{"compound": "rhombohedral LiNbO3", "space_group": "R3c", "system": "lead replacing lithium", "method": "r2SCAN", "d_min(Pb–O), q = +3 [angstrom]": 2.09, "Pb dopant offset from the lattice site at q = +3 [angstrom]": 0.15, "d_min(Pb–O), q = +1 [angstrom]": 2.31, "Pb dopant offset from the lattice site at q = +1 [angstrom]": 0.44}